Computed values

With DFT (PBEsol), we obtain for a V2MoFe(110) slab [Fm-3m] (6.2 Å thick layer) a surface energy σ of 3.2 J/m^2.
Calculations on a Sc4Zn(101) slab [I4/mmm] (6.4 Å thick layer) with r2SCAN meta-GGA yield a surface energy σ of 1.4 J/m^2.
Calculations on the (010) surface of BaMo2F8 [Immm] (4.2 Å film) with r2SCAN+D3(BJ) (remark: not the ground state) yield a surface energy σ of 0.2 J/m^2.
With MS-B86bl, we obtain for a Pt3In(100) slab [I4/mmm] (6.1 Å thick layer) (remark: doubtful: it includes the strain energy of another functional's geometry) a surface energy σ of 1.5 J/m^2.